{"formula": "ZrTiO4", "sg": "P-4m2", "xc": "LDA", "remark": "doubtful", "orientationally averaged effective hole mass (harmonic average) [m_e]": 1.505}